Computed values

GdZnGa [P-6m2, #187] was studied in DFT (r2SCAN), where its density equals 7.92 g cm⁻³, its energy above the convex hull of competing phases equals 25 meV per atom, its cohesive energy equals 3.38 eV/atom and its N(EF) equals 0.42 per eV per atom.
Within DFT (r2SCAN), PrThAl4 [P6/mmm, #191] is found to have a mean atomic volume of 23.9 A^3/atom.
Within DFT (r2SCAN), Cs3AlS3 [C2/m, #12] is found to have a ΔEf of -1.50 eV/atom.
IrTaO4 [P2/c, #13] was studied in DFT (r2SCAN), where its mean atomic volume equals 11.2 A^3/atom.
Within hybrid DFT (HSE06), CsPb2F5 [I4/mmm] is found to have a calculated bandgap energy of 4.82 eV.
Within PBEsol, SiO2: α-quartz with 1 O and 3 H added, and 1 Si removed, structure 31ae23 is found to have an energy relative to the starting structure of -0.31 eV.
Within learned potential, on a structure that it relaxed and DFT didn't, the Rh6PbAs4(10-10) surface [P-6m2, #187] is found to have a N adsorption energy from a machine-learned potential (structure relaxed with the same potential) of 2.03 eV, an O adsorption energy from a machine-learned potential (structure relaxed with the same potential) of 1.15 eV and an E_ads(N) − E_ads(O) (MLIP relaxation and energies) of 0.89 eV.
Within PBE, the Ti contact on GaP(110) with 3 monolayers of Si in between is found to have an electron SBH of 1.47 eV, a log10 DOS at mid-gap of 13.18 per eV and cm² and a work of separation of 2.78 J m⁻².
Ca2MgO2Cl2 [I4/mmm, #139] was studied in r2SCAN+rVV10, where its ΔEf equals -2.95 eV/atom.
Pt/Ir(111), 300 °C, 100 Pa was studied in PBE, where its minimum exchange energy with the second layer equals 0.48 eV, its Ea(O + H) equals 0.85 eV, its energy barrier for the OH + H reaction equals 0.25 eV and its log₁₀(t_clean/s) equals -4.10.
tin in Al48N48 was studied in r2SCAN (Freysoldt), where its depth of the thermodynamic transition level ε(+/−) equals 0.961 eV, its correlation energy (U) equals -0.301 eV and its Franck-Condon ionization energy equals 2.21 eV.
Within DFT (r2SCAN), BaAuGe [P6_3/mmc, #194] (remark: the magnetic order is undecided) is found to have a magnetic moment of 0.05 Bohr magnetons per atom.
Within r2SCAN+rVV10, the rock-salt lanthanum monoxide(100) surface [Fm-3m, #225] is found to have a vacuum work function of 2.67 eV.
Within DFT (r2SCAN), ReRh2Pt [P4mm, #99] is found to have a calculated bandgap energy of 0.00 eV.
Within r2SCAN+rVV10, KMgCl3 [Pm-3m] is found to have a self-trapping energy for holes of 0.99 eV and a position of the hole polaron level relative to the valence band edge of 2.88 eV.
the Pa3Sc(100) surface [Pm-3m, #221] was studied in DFT-PBE, where its specific surface energy equals 1.61 J m⁻².
Gd3Sc3OsPd2 [P-62m] was studied in DFT (r2SCAN), where its mean atomic volume equals 22.8 A^3/atom.
Within r2SCAN, InAs–GaAs alloy (47% GaAs) doped with Zn to 10^18.5 cm⁻³, grown at 850 °C, anion share 1 and a hydrogen partial pressure of 10^−1 bar, with a post-growth anneal at 400 °C is found to have a log10 of the hole concentration in cm⁻³ of 18.49, a log10 of the compensating charge density in cm⁻³ of 16.97, a log₁₀(solubility/cm⁻³) of 20.14 and a solute supersaturation Δμ of -0.627 eV.
Within DFT-PBE, the LiIrSn4(001) surface [I4/mcm, #140] is found to have a vacuum work function of 3.52 eV.
Within DFT (r2SCAN), Cs3Mg(PH2)2(PO4) [P2_1, #4] is found to have a magnetic moment of 0.00 Bohr magnetons per atom.
Within DFT (r2SCAN), Hf2TaSe2S4 [R-3m, #166] is found to have a density of 6.47 g cm⁻³, an energy above the convex hull of competing phases of 18 meV per atom, a cohesive energy of 5.67 eV/atom and a N(EF) of 0.15 per eV per atom.
LiAcRh4 [P-6m2, #187] was studied in DFT (r2SCAN), where its magnetic moment equals 0.00 Bohr magnetons per atom.
the silver metasilicate(011) surface [P2_12_12_1, #19] was studied in HSE06, with the vacuum from r2SCAN+rVV10, where its IP_HSE06 equals 5.99 eV and its E_vac − E_CBM (HSE06, most stable face) equals 3.97 eV.
Within HSE06+D3, KLiO [P4/nmm, #129] is found to have a magnetic moment of 0.00 Bohr magnetons per atom.